Calculated properties

| Crystal | Space group | Case | Method | Remark | Result |
|---|---|---|---|---|---|
| bare Ru(0001) | - | band of the Ti-Cl stretch of Cl bonded to Ti (mixed with the symmetric Ru-Ti stretch of Ti bonded to Cl and three Ru; one mode per cell) at the reacting site after the step TiCl2* → TiCl* + Cl* (earlier: TiCl4 dissociates at its bond to Cl, then the fragment gives Cl to the face), 1.0 nm² cell | rev-vdW-DF2 | such values missed their lab check in r2SCAN+rVV10; the product may have lower forms | harmonic wavenumber 444 cm-1 |
| BaTiO<sub>3</sub> perovskite (1 In replacing Ti, 1 H interstitial, 8-f.u. cell) | - | most stable of the configurations tested, unstressed, P1 space group | r²SCAN+rVV10 | not checked against measurements | share of O in the valence band edge 0.99; share of Ti in the conduction band edge 0.90; share of O in the conduction band edge 0.09 |
| W_Zn + H near the interface of amorphous HfO<sub>2</sub> on amorphous InGaZn<sub>4</sub>O<sub>7</sub> | - | within non-crystalline HfO<sub>2</sub>, 0.3 Å from interface no. 1 | hybrid DFT (HSE06) | one site in one model; its depth differs with its charge | net spin moment (charge state +1) 2 μB; largest Hirshfeld spin of one atom, on W (charge state +1) 1.51 μB |
| TaSi<sub>2</sub> | P6<sub>2</sub>22 | N trapped at a vacancy of Si, N with 1 Si and 2 Ta neighbors | PBEsol on rescaled r²SCAN geometries | not checked against measurements | binding energy of interstitial N to the vacancy (positive if they attract, without zero-point energy) 1.33 eV; binding energy of interstitial N to the vacancy (positive if they attract, with zero-point energy from r2SCAN) 1.35 eV |
| otherwise H-covered Si(110) | - | reaction AsH2C(CH3)3(g) → AsHC(CH3)3* + H* (dissociative adsorption) at two top atoms that face each other across a trough (bare Si and bare Si), 1.25 nm² cell | rev-vdW-DF2//r²SCAN+rVV10 | not checked against measurements | reaction energy (from the separated reactants to the product) -2.63 eV |
| WN | Pm-3m | rhodium replacing tungsten, chemical potentials bounded by the elemental phases or spontaneous vacancy formation, competing compounds not considered | DFT (r2SCAN) | not checked against measurements | solution energy (W-rich, Rh from bulk Rh) 2.02 eV; solution energy (N-rich, Rh from bulk Rh) 1.06 eV |
| β-Si3N4(0001) with 6.0 NH2 and 6.0 NH per nm² | - | reaction N-H* + SiMe(OMe)3 → N-SiMe(OMe)2* + MeOH (first ligand exchange), 1.50 nm² cell | r²SCAN+rVV10 | - | H-O distance at the transition state (a bond that the reaction forms) 1.36 Å; Si-N distance at the transition state (a bond that the reaction forms) 1.81 Å; N-H distance at the transition state (a bond that the reaction breaks) 1.16 Å; Si-O distance at the transition state (a bond that the reaction breaks) 2.30 Å; lower bound on the transition state's imaginary frequency 525 cm-1 |
| hydroxylated anatase TiO2(001), with 4.7 terminal OH per nm² | - | surface O atom (bonded to Ti, and to Ti of the adsorbate; level with the adsorbate-free surface's top heavy atom; one of 2 alike) beside the adsorbed product of the step O-H* + O-TiI3* → (O)2TiI2* + HI (earlier: TiI4 binds at O-H and loses I as HI), coverage 0.78 per nm² | r²SCAN+rVV10 | the real surface's full reconstruction is left out; the product may have lower forms | bond length O-Ti 1.83 Å; bond length O-Ti (to the adsorbate) 1.76 Å |
| amorphous form of Ga<sub>2</sub>O<sub>3</sub> | - | Ga atom (neighbours O at 1.84, 1.87, 1.95 and 2.31 Å; H at 1.67 Å; nearest metal Ga at 3.15 Å; 1.67 Å from the defect) at an O vacancy holding one H (charge +1; as H on metal; the missing O was bonded to 3 Ga; nearest metals Ga at 1.7 Å, Ga at 2.1 Å, Ga at 2.3 Å, Ga at 3.3 Å and Ga at 3.3 Å) | LAK ΔSCF on r²SCAN geometries | not checked against measurements; a learned potential made the glass; without the cell's charged background, about 0.2 eV higher per unit of positive charge | core-level Ga 2p binding-energy shift (relative to its element's mean in the defect-free film) 0.22 eV |
| gaseous Sn(MeCp) | - | name: (methylcyclopentadienyl)tin | ωB97M-V//ωB97X-D3(BJ) | not checked against measurements | adiabatic electron affinity (the anion is rearranged) 0.76 eV |
| the aqueous cleavage of the Si-N bond of Si(NH2)(OH)2-N(SiH3)2 (a cluster model of silicon nitride) by HO2⁻ (keeping its O-O bond) | - | 3 further explicit waters, etchant at 1 mol/L, associative path | ωB97M-V/C-PCM//B3LYP-D4 | this method missed its lab check; in ωB97M-V/SMD it lies below a neighboring minimum, so is no barrier from that side | Gibbs energy of the fourth transition state relative to the separated reactants (H transfer, 25 °C) 42.3 kJ/mol |
| Ti(CH<sub>3</sub>)* on TiSi<sub>2</sub>(131) (C54 phase, Si/Ti termination, cell with a < b < c) | - | - | rev-vdW-DF2 | this method missed its lab check | formation energy (against Ti(s), CH4(g) and H2(g)) -0.01 eV |
| NbI<sub>5</sub>(ads) → NbI<sub>4</sub>(ads) + I(ads) on Si-terminated NbSi<sub>2</sub>(10-12) at an I precoverage of 5.2 nm⁻² | - | lateral cell area: 1.53 nm² | harmonic transition-state theory on rev-vdW-DF2 | this method missed its lab check on clean surfaces' barriers; it may split as it lands; only an estimate, as no saddle converged; may be too fast, as any rise to the separated fragments isn't counted | log10 of the forward rate constant in s⁻¹ (200 °C) 11.6; log10 of the forward rate constant in s⁻¹ (300 °C) 11.7; log10 of the forward rate constant in s⁻¹ (400 °C) 11.9 |
| HfO<sub>2</sub> | Pca2<sub>1</sub> | interstitial oxygen, spin-polarized, total moment 0 μB at charge state +2 and 1 μB at charge state +1, not the lowest-energy structure but a metastable one at charge state +2 | hybrid DFT (HSE06) | one charge is never the lowest (negative U); such energies were too low in their lab check | vertical emission energy if radiative (electron capture at charge +2) 1.39 eV; vertical photoionization energy (hole release from charge +2) 4.70 eV |
| indium zinc oxide (amorphous, 2 In per 1 Zn) | - | O atom (bonded to 3 In and 1 Zn; 2.72 Å from the defect) at interstitial H (charge -1; as H on metal; nearest metals In at 1.8 Å, In at 1.9 Å, Zn at 2.6 Å, In at 3.2 Å and Zn at 3.5 Å) | DFT (r2SCAN) | not checked against measurements; a learned potential made the glass; usually not the lowest form at this charge; without the cell's charged background, about 0.2 eV higher per unit of positive charge; with the core hole its sign may differ | initial-state O 1s binding-energy shift (relative to its element's mean in the defect-free film) 0.19 eV; initial-state O 1s binding-energy shift (relative to the same atom without the defect) 0.05 eV |
| indium gallium oxide (amorphous, 1 In per 2 Ga) | - | O atom (bonded to 1 In and 2 Ga; 2.94 Å from the defect) at interstitial H (charge +1; as a hydroxyl; nearest metals In at 2.5 Å, In at 2.5 Å, In at 2.7 Å, Ga at 2.7 Å and Ga at 2.7 Å) | LAK on r²SCAN geometries | such values missed their lab check; a learned potential made the glass | quadrupole coupling C_Q of ¹⁷O 5.02 MHz |
| RhSi | Pnma | vacancy-mediated migration of iridium, Rh sublattice, paired with V_Rh, lattice parameters b < a < c, rich limits at the elemental references or the onset of spontaneous vacancy formation, other compounds not considered | optB86b-vdW on r²SCAN geometries | the same calculation in r2SCAN missed its lab check; diffusion in real samples may be far faster | activation energy of diffusion with equilibrium vacancies (Rh-rich) 5.45 eV; activation energy of diffusion with equilibrium vacancies (Si-rich) 3.88 eV |
| Zn substituting for one Ru atom at a depth of 2.1 Å in Al/Ru-terminated RuAl(110) | - | - | RPBE on rescaled rev-vdW-DF2 geometries | the same calculation in rev-vdW-DF2 missed its lab check on pure metals | substitution energy (Zn taken from solid Zn, Ru returned to solid Ru) 0.32 eV; segregation energy (from the like site 4.2 Å deep, negative if this site is favored) -0.26 eV |
| gallium zinc oxide (amorphous, 1 Ga per 5 Zn) | - | O atom (bonded to 1 Ga and 2 Zn; 2.94 Å from the defect) at an O vacancy holding two H (charge 0; as two H on metals; the missing O was bonded to 1 Ga and 3 Zn; nearest metals Ga at 1.8 Å, Zn at 2.0 Å, Zn at 2.7 Å, Zn at 2.8 Å and Zn at 3.1 Å) | DFT (r2SCAN) | not checked against measurements; a learned potential made the glass; with the core hole its sign may differ | initial-state O 1s binding-energy shift (relative to its element's mean in the defect-free film) -0.02 eV; initial-state O 1s binding-energy shift (relative to the same atom without the defect) 0.16 eV |
| InAl<sub>3</sub>As<sub>4</sub> | P-43m | palladium in an interstitial position, ordered alloy | r²SCAN with HSE06 band edges | a lower state may be missing | highest stable charge 1 e; lowest stable charge 0.00 e |
| hydroxylated α-cristobalite SiO<sub>2</sub>(101) (single silanols, 4.9 OH/nm²) | - | band of the wag of CH2 bonded to two C (mixed with the twist of CH2 bonded to two C; 4 modes per cell) at the reacting site after the step O-H* + Ir(EtCp)(cod) → O-Ir(cod)* + EtCpH (cod = 1,5-cyclooctadiene), A<sub>cell</sub> = 1.6 nm² | DFT-PBEsol | such values missed their lab check in r2SCAN+rVV10; another conformer than in r2SCAN+rVV10; the product may have lower forms | harmonic wavenumber (intensity-weighted mean) 1286 cm-1 |
| an O vacancy near the interface of amorphous SiO2 on monolayer MoS2 | - | 4.5 Å into the amorphous SiO2 from interface 1, total charge 0, reaction: Si-Si + a free H atom → Si• + H-Si, or a bridge of H | RPBE | one path at one site in one model; may include a change elsewhere in the stack; a doubtful saddle; no saddle lies above both ends; not checked against measurements | reverse barrier 0.94 eV |
| GeTe | R3m | polar rhombohedral structure, in uniaxial strain normal to (10-10), lateral lattice held | DFT (r2SCAN) | - | true tensile stress (at 1.2% tensile strain) 0.97 GPa; true tensile stress (at 2.1% tensile strain) 1.54 GPa; true tensile stress (at 2.6% tensile strain) 1.77 GPa; true tensile stress (at 3% tensile strain) 1.98 GPa; true tensile stress (at 3.4% tensile strain) 1.94 GPa; true tensile stress (at 3.8% tensile strain) 1.81 GPa |
| amorphous In-Ga-Zn oxide (In:Ga:Zn = 1:4:1) | - | O atom (bonded to 1 Ga and 2 Zn; 3.94 Å from the defect) at an O vacancy holding one H (charge +1; as H on metal; the missing O was bonded to 2 Ga and 1 Zn; nearest metals Ga at 1.9 Å, Ga at 1.9 Å, Zn at 2.3 Å, Zn at 3.6 Å and Zn at 3.7 Å) | DFT (r2SCAN) | such values missed their lab check; a learned potential made the glass | quadrupole coupling C_Q of ¹⁷O 3.06 MHz; field-gradient asymmetry η 0.78 |